At the optB88-vdW//r2SCAN+rVV10 level, the reaction CoCp(CO)2 → C7H4CoO2* + H* (by C-H scission; CoCp(CO)2 = dicarbonyl(cyclopentadienyl)cobalt) on bare tungsten(110) (1.13 nm² supercell) (remark: r2SCAN+rVV10 missed its lab check on barriers) shows a transition-state energy relative to the separated reactants of -3.23 eV.
At the ωB97M-V//ωB97X-D3(BJ) level, the gas-phase dissociation WSF4⁻ → WSF3 + F⁻ (remark: not checked against measurements) shows a ΔE of dissociation at 0 K of 4.44 eV.
According to r2SCAN+rVV10, EtOH adsorbed on bare bixbyite Y2O3(111) (molecular adsorption, coverage 0.52 nm⁻²) (remark: at best metastable, as a reacted form is lower in r2SCAN+rVV10) has a d_min(O_ads-Y_surf) of 2.44 Å, a d_min(H_ads-Y_surf) of 2.36 Å, a shortest O-H···O hydrogen bond length, from the adsorbate's H to the acceptor of 1.53 Å and a maximum change in O–H bond length upon adsorption of 0.086 Å.
At the r2SCAN+rVV10 level, the reaction Br(g) → Br(surface) on initially bare Ir(111), after adsorbing 15.7 Br per nm² (0.76 nm² cell) (remark: this method missed its lab check; a rebuilt layer, which a real surface needn't reach) shows a mean energy change of the reaction on going from zero to this coverage of -2.26 eV.
According to r2SCAN+rVV10, a Hf atom (bonded to 4 F, and to 2 O of the surface) of intact adsorbed HfF4 on Mo(110), with half a layer of O in threefold hollows (2×1) (coverage 0.89 per nm²) has a minimum Hf–F bond length of 1.89 Å, a longest Hf–F bond of 2.04 Å, a shortest adsorbate–surface Hf–O distance of 2.24 Å, a Hf-O bond length to surface (max) of 2.27 Å and a height z (z = 0 at the top heavy atom of the adsorbate-free surface) of 1.8 Å.
According to PBEsol on r2SCAN+rVV10 geometries, Nb substituting for Ti at the 180° domain wall on (110) in tetragonal PbTiO3 (SrTiO3-clamped a and b axes, net charge +1 on the defect, crystal coordinates (0.5, 0.5, 0.5) in the non-polar parent cell, defect density on the wall 1 per 91 Å²) (remark: not checked against measurements; uncorrected for its images' field, which can attract the wall) has an Ea for the wall step through the defect, easier direction of 0.284 eV, a barrier to the wall stepping through the defect in the less favorable direction of 0.285 eV, an overall DW propagation barrier across the defect site (easier direction) of 0.384 eV and an overall activation energy for the domain wall to cross the defect, harder direction of 0.384 eV.
At the DFT (r2SCAN) level, off-center C on Si's site in RuSi (Pm-3m) shows a relaxation volume in a 216-site supercell of 0.4 Å³, a nearest defect atom–Si distance of 1.81 Å, a displacement of the C defect atom from its site center of 1.46 Å and a Q_Bader(C), defect atom of -1.43 e.
At the r2SCAN-D4//ωB97X-D3(BJ) level, gaseous WI3 (name: tungsten triiodide) (remark: not checked against measurements; probably a little low, as the bonds to iodine come out too short) shows an electron affinity (vertical) of 1.88 eV and a VDE of the anion of 2.56 eV.
According to r2SCAN on r2SCAN+rVV10 geometries, a substrate-free ZrO2 film 3 cation layers thick, cut parallel to the (011) plane of the antipolar Pbca crystal (indices defined for lattice constants 10.1, 5.3, 5.1 Å, nothing adsorbed) (remark: not checked against measurements) has a total energy of the corresponding bulk phase relative to the bulk m-phase (P21/c) of 39.8 meV per cation.
At the r2SCAN+rVV10 level, monoclinic (P21/c) HfO2 (clamped to the polar phase's (111) plane at +1% biaxial strain, in its own lowest orientation) (remark: not checked against measurements) shows a calculated electronic band gap of 4.81 eV.
At the r2SCAN on HSE06 geometries level, Au at the Si position in β-silicon nitride (#176) (charge +1, spin 1, about C1 symmetry, nucleus: Au with 4 N at 1.94 to 2.14 Å, part of the defect, 1.94 Å from the atom with the most spin) shows a N↑ − N↓ in the atom's Voronoi cell of 0.359 electrons.
At the ωB97M-V//ωB97X-D3(BJ) level, gaseous SnH3(OMe) (name: trihydrido(methoxo)tin) (remark: the ion is at best metastable) shows a Sn 5p character of the added electron's orbital in the geometry-optimised anion of 47 %, a Sn 5s character of the added electron's orbital in the geometry-optimised anion of 16 %, a H 1s character of the added electron's orbital in the geometry-optimised anion of 16 %, an O 2p character of the added electron's orbital in the geometry-optimised anion of 14 % and an rms radius of the added electron's orbital at the anion equilibrium geometry of 2.1 Å.
According to LAK on r2SCAN geometries, an In atom (bonded to 5 O; to 6 O without the defect; 2.36 Å from the defect) at an O vacancy (charge 0; the missing O was bonded to 2 In and 1 Ga; nearest metals In at 2.4 Å, In at 2.5 Å, Ga at 3.1 Å, Ga at 3.4 Å and In at 3.5 Å) in InGaZnO4 in a low-density amorphous state at 5.24 g/cm³ (remark: such values missed their lab check, which had only other elements; a learned potential made the glass) has a QCC C_Q for In-115 of 119 MHz.
According to CCSD(T)//PBE0-D3(BJ), the gas-phase reaction Si(CH3)3(OC(CH3)(CHC(CH3)(O))) → Si(CH3)3(OC(CH3)(CHCO)) + CH3 has a molar enthalpy of reaction at 298 K of 348.9 kJ/mol.
According to PBE0-D3(BJ) on r2SCAN+rVV10 geometries, one H2 molecule in amorphous SiBCN with 8% H (modelled as Si28B24N54C8H10) (at one cell's lowest site, centred 2.31 Å from the nearest atom of the undisturbed glass, closest contact H to H 2.31 Å) (remark: not checked against measurements; the glass is a bond-switching model; for the intact gas, which may also react with the glass) has a solution energy E_sol (gas-phase reference, negative = bound) of -0.19 eV.
At the PBEsol + Boltzmann transport level, Si-terminated fluorite CoSi2(210) with a flat, clean surface (smallest surface unit cell) (remark: the same calculation in r2SCAN missed its lab check on pure metals) shows a diffuse scattering fraction 1 - p (0 for specular scattering) of 0.854, a ⟨Δρ·d⟩ per surface, average over current directions, thick film of 14.50 μΩ cm nm, a Δρ·d per surface, thick-film limit, I ∥ [001] of 11.07 μΩ cm nm, a Δρ·d per surface, thick-film limit, I ∥ [1-20] of 17.87 μΩ cm nm, a 1 - p, unrelaxed (0 for a specular surface) of 0.825 and a Δρ·d per surface, thick-film limit, p = 0 of 16.98 μΩ cm nm.
According to PBEsol with a finer k-mesh on r2SCAN+rVV10 geometries, the Ir(111)/Pca2_1-HfO2(111)/Ir(111) junction in short circuit (6-cation-layer monodomain film, abrupt interfaces, face-centered cubic iridium strained to match, cubic fluorite as the polarization reference) (remark: the same calculation in r2SCAN+rVV10 missed its lab check; includes any change in the interface's bonding) has a switching-induced shift of the electron injection barrier (P away from minus toward the electrode) of -0.13 eV.
At the hybrid DFT (HSE06) level, Ga on Si's site next to N on Si's site in diamond cubic Si (Fd-3m) (in its lowest form at each charge) shows a defect relaxation volume for q = 0 of -18.2 Å³, a slope of the defect formation energy versus biaxial strain in the (001) plane (tensile positive) for charge state 0 of 140 meV/%, a rate of change of the formation energy with uniaxial-stress tensile strain along [110], q = 0, lowest value over orientations of 40 meV/% and a rate of change of the formation energy with uniaxial-stress tensile strain along [110], q = 0, highest value over orientations of 91 meV/%.
At the RPBE//rev-vdW-DF2 level, a (011)-oriented surface of platinum silicide (PtSi) (#62) (outer planes as cut: Si2/Pt2/Pt2/Si2 at depths of 0.0/0.9/1.2/2.1 Å, axes: 5.7 × 3.6 × 6.0 Å) (remark: not checked against measurements) shows a workfunction of 4.80 eV. In the lab, PtSi (Pnma) shows a work function of 5.4 eV (300 K).
At the LAK on r2SCAN geometries level, an O atom (bonded to 2 In and 1 Ga; to 1 In, 1 Ga and 2 Zn without the defect; 3.30 Å from the defect) at an O vacancy (charge 0; the missing O was bonded to 1 In, 1 Ga and 2 Zn; nearest metals Ga at 1.5 Å, In at 2.0 Å, Zn at 2.1 Å, Zn at 2.8 Å and Zn at 2.9 Å) in amorphous In-Ga-Zn oxide (In:Ga:Zn = 5:1:6) (remark: such values missed their lab check; a learned potential made the glass) shows a ¹⁷O NMR quadrupolar coupling parameter C_Q of 5.51 MHz.
At the rev-vdW-DF2 level, the dissociation of adsorbed Ti(NH3)I into adsorbed Ti(NH2)I and H on the N/Ti-terminated TiN(100) surface shows a dTS(N-H), breaking bond of 1.34 Å, a ν_imag of the transition state (magnitude, slab frozen) of 1364 cm-1, a transition-state net Bader charge of the adsorbate of 0.27 e and a zero-point energy contribution to the forward activation barrier of -0.13 eV.
According to HSE06 + one-dimensional multiphonon theory, a defect pair of a vacant Si site and O at the C position in 4H-silicon carbide (hk configuration, C(h) and Si(k) sites, total magnetic moment 1 μ_B for q = -1 and 0 μ_B for q = -2) (remark: the carrier changes its orbital on the way; such values missed their lab check badly, and real capture can be far faster) has a direct multiphonon electron capture cross-section at 300 K, charge state -1 of 3e-19 cm², a direct multiphonon electron capture cross-section at 150 K, charge state -1 of 7e-20 cm², a direct multiphonon electron capture cross-section at 450 K, charge state -1 of 6.9e-19 cm², a Cn (300 K, direct multiphonon capture, defect charge q = -1 before capture) of 5.9e-12 cm³/s and a local Arrhenius activation energy of the electron-capture cross-section σn at about 300 K, trap charge -1 before capture of 0.05 eV.
According to ωB97M-V//ωB97X-D3(BJ), the HfH2(SH) + H⁺ + 2e⁻ channel in the electron ionization of gas-phase HfH3(SH) (remark: not checked against measurements) has a 0 K thermochemical limit for the reaction of 16.83 eV.
At the rev-vdW-DF2 level, the dissociation of adsorbed CH3CHCH2 into adsorbed CH3CHCH and H on the Al/Sc-terminated Al3Sc(111) surface shows a dTS(C-H), breaking bond of 1.73 Å, a ν_imag of the transition state (magnitude, slab frozen) of 897 cm-1, a transition-state net Bader charge of the adsorbate of -1.83 e and a zero-point energy contribution to the forward activation barrier of -0.17 eV.
At the DFT (LDA) level, the anatase polymorph of TiO2 with 3 Ga and 3 Ta incorporated substitutionally at Ti sites for every 8 formula units (one SQS supercell relaxed to zero stress, P1 symmetry, parent anatase axes, a ≤ b, clamped single-domain response at 0 K) (remark: the same calculation in r2SCAN+rVV10 missed its lab check) shows a mean static relative permittivity of 25.1, an a-axis static dielectric constant of 20.2, a b-axis static dielectric constant of 38.3 and a static dielectric constant along c of 16.7.
According to ωB97X-D3(BJ), the product complex that precedes separation into HfClI3 and SiI(OSiH3)3 in the vapor-phase HfI4 + SiCl(OSiH3)3 reaction (singlet; second reactant: a molecular model of a chloride; surface modeled: silica) has a S − ΣS(free reactants) at 298 K, 1 bar of -213.4 J/(mol K), a Hf–O bond length (additional bond between the reactants) of 2.32 Å, a Mayer bond order of the additional Hf–O bond between the two reactants of 0.27 and a Hirshfeld partial charge summed over the first reactant's atoms of 0.06 e.
At the ωB97M-V/SMD//B3LYP-D4 with 12 explicit outer waters level, [B(H3SiO4)(OH)3]− in water (tetrahedral, singlet, ligand bound by 1 O, protonated at O ×3; ligand, in any protonation state: silicate) shows a total charge on the outer waters from IAO population analysis of -0.14 e.
At the r2SCAN+rVV10//rev-vdW-DF2 level, the reaction TaBr2* + H* → TaBr* + HBr* on Si-terminated TaSi2(10-12) (remark: the same calculation in rev-vdW-DF2 missed its lab check) shows an activation energy Ea (reference: reactants adsorbed separately) of 1.65 eV.
At the ωB97M-V//PBE0-D3(BJ) level, the gas-phase reaction Zr(NHEt)(NMe2)3 → ZrH(NMe2)3 + HN=CHMe (remark: not checked against measurements; the saddle lies below the separated products) shows a ΔH^‡(298 K), single step of 157.1 kJ/mol, a Gibbs free energy of activation at 298 K and 1 bar (one step) of 164 kJ/mol, a Gibbs free energy of activation at 500 K and 1 bar (one step) of 166 kJ/mol and a Gibbs free energy of activation at 700 K and 1 bar (one step) of 168 kJ/mol.
At the RPBE//rev-vdW-DF2 level, the reaction Ti(cyclo[CCHCHCHCHCH])(C6H6)* → Ti(C6H6)* + cyclo[CCHCHCHCHCH]* on Si-terminated C49-TiSi2(021) (axes a < c < b) (remark: this method puts whole depositions too far uphill) shows a reaction energy at infinite separation of the adsorbed species of -1.27 eV.
According to ωB97M-V//ωB97X-D3(BJ), the gas-phase ion-pair formation e⁻ + ReOCl3 → ReOCl2⁺ + Cl⁻ + e⁻ (remark: not checked against measurements; a ground state's spin is unsure) has a 0 K thermochemical limit for the reaction of 8.62 eV.
At the ωB97X-D3(BJ) level, gaseous WO (name: tungsten monoxide) (remark: a ground state's spin is unsure) shows a vibrational zero-point energy of 0.070 eV and a harmonic vibrational wavenumber of 1132 cm-1.